{"compound": "N(CH3)2 on Si-terminated TaSi2(10-12) with 11.8 preadsorbed Si atoms per nm²", "system": "cell cross-section 1.53 nm^2", "method": "optB88-vdW//rev-vdW-DF2", "remark": "the same calculation in rev-vdW-DF2 missed its lab check on clean surfaces", "formation energy (gas-phase references: CH4, NH3, H2) [eV]": 0.67, "ΔΔE_ads vs. clean surface (positive = weaker binding) [eV]": 0.11}
{"compound": "aqueous Sc(OH)2(H2O)-OSc(OH)2(H2O) + H3PO4 reaction (Sc–O cleavage, Sc2O3 cluster model)", "system": "plus 3 explicit H2O, etchant conc. 1 M, route beginning with attachment of the incoming group to the metal", "method": "LC-ωPBE-D3(BJ)/SMD//B3LYP-D4", "remark": "this method missed its lab check; the change with temperature is unreliable; the metal has fewer neighbors than in many solids, so may react far more easily than its film; the metal may hold too few waters; ωB97M-V's barriers on metals are below measured ones; forms with a further bridge, which can be much lower, were left out", "per-bond log10 TST rate (rate in s⁻¹) for 1 M etchant at T = 80 °C": 5.9, "per-bond log10 TST rate (rate in s⁻¹) for 1 M etchant at T = 160 °C": 7.2}
{"compound": "wurtzite AlN", "system": "substitutional Sr on the Al site, charge 0, spin 1/2, about Cs symmetry, nucleus: Al with 4 N at 1.85 to 1.90 Å, 1.9 Å from the atom with the most spin, mean of 2 alike", "method": "PBEsol on HSE06 geometries", "remark": "the sign means little, as η is near 1", "aluminum-27 nuclear quadrupole coupling eQV_zz/h [MHz]": 4.77}
{"compound": "amorphous Ga-Zn oxide (Ga:Zn = 1:5)", "system": "Zn atom (bonded to 4 O; 2.48 Å from the defect) at interstitial H (charge +1; as a hydroxyl; nearest metals Zn at 2.4 Å, Zn at 2.4 Å, Zn at 2.5 Å, Zn at 2.5 Å and Zn at 2.7 Å)", "method": "DFT (r2SCAN)", "remark": "such values missed their lab check; a learned potential made the glass", "⁶⁷Zn quadrupolar coupling constant C_Q [MHz]": 19.7, "ηQ": 0.87}
{"compound": "monoclinic Ga2O3", "system": "substitutional Na on the Ga site, Ga site, CN = 6 (O), d_avg = 2.00 Å, M = 1 μB (q = +1), 0 μB (q = 0)", "method": "DD-r2SCAN", "remark": "such values missed their lab check", "vertical optical emission energy, conduction band to defect, charge +1 before capture [eV]": 2.38, "E_opt (vertical), electron photoionization to the conduction band from charge 0 [eV]": 5.11}
{"compound": "one adsorbed Pt atom on an Mg(0001) substrate", "method": "r2SCAN+rVV10", "remark": "the adatom is metastable, as it's lower once it enters or rearranges the surface", "closest Mg separation at the energetically most favourable adsorption site [angstrom]": 2.45, "adsorption height at the most stable site, measured from the clean surface's topmost atom [angstrom]": 1.38, "absolute Hirshfeld spin moment of the adatom at its most stable site [Bohr magnetons]": 0.00}
{"compound": "substitutional Si on a Ni site at the metastable NiAl(110)/N-terminated wurtzite AlN(000-1) coincidence interface", "system": "solute coverage 1 atom per 0.93 nm², 8:11 coincidence cell, 12.4° rotation, AlN strained 3.7% and -2.7%", "method": "DFT (r2SCAN)", "remark": "not checked against measurements; an idealized interface, with no sites tried inside the AlN; the clean interface may be only metastable", "minimum segregation energy over all sites, relative to a substitutional site in bulk NiAl (negative if bound) [eV]": -2.69}
{"compound": "hydroxylated bixbyite In2O3(111) with 3.4 bridging OH/nm²", "system": "reaction O-H* + Ti(NMe2)4 → O-Ti(NMe2)3* + HNMe2 (first ligand exchange), periodic surface cell, 1.78 nm²", "method": "RPBE//r2SCAN+rVV10", "remark": "r2SCAN+rVV10 missed its lab check on barriers; a barrierless path may exist; a lower path may exist; other bonds change too", "Ea from the adsorbed state [eV]": -0.06, "transition-state energy relative to the separated reactants [eV]": 1.40, "backward barrier from the adsorbed products [eV]": 1.20, "energetic span of the reaction path, desorption included (largest rise from any state to a later one) [eV]": 1.46}
{"compound": "clean Cu(111)", "system": "surface Cu atom (bonded to 9 Cu, and to Nb of the adsorbate; level with the adsorbate-free surface's top heavy atom) beside intact adsorbed NbF5, 1.14 nm⁻² coverage", "method": "r2SCAN ΔSCF on r2SCAN+rVV10 geometries", "remark": "its lab check passed, but had no case like this", "Cu 2p3/2 core-level binding energy relative to EF (calibrated against one experimental peak) [eV]": 932.71, "Cu 2p3/2 binding energy shift relative to the substrate peak [eV]": -0.09, "Cu 2p3/2 initial-state shift vs. the substrate line [eV]": -0.11, "final-state (screening) contribution to the Cu 2p3/2 binding energy shift from the substrate line [eV]": 0.02}
{"compound": "scandium and tungsten co-doped ZrO2, monoclinic P21/c polymorph, 12.5% and 6.25% of cation sites respectively", "system": "zero pressure, one Zr26Sc4W2O64 SQS", "method": "r2SCAN+rVV10", "remark": "not checked against measurements", "energy relative to the polar o-phase (Pca2_1) [meV per formula unit]": -42.7}
{"compound": "PtAl2", "space_group": "#225", "system": "cubic fluorite, compressed along [100] with the remaining strain components free to relax", "method": "DFT-PBEsol", "remark": "past the first instability in r2SCAN", "true compressive stress at 24% compression [GPa]": 62.8, "true compressive stress at 26% compression [GPa]": 76.0, "true compressive stress at 28% compression [GPa]": 91.2, "true compressive stress at 30% compression [GPa]": 108.0}
{"compound": "bare (101) surface of anatase TiO2", "system": "N atom (in C2H6N; bonded to 2 C, and to Ti of the surface) of the adsorbed product of the step Ta(NMe2)5 → Ta(NMe2)4* + NMe2*, 0.86 nm⁻² coverage", "method": "HSE06 ΔSCF on r2SCAN+rVV10 geometries", "remark": "its lab check passed, but had no case like this; the product may have lower forms", "N 1s BE (vs. E_vac of the adsorbate-free surface, one-point calibration to experiment) [eV]": 403.01}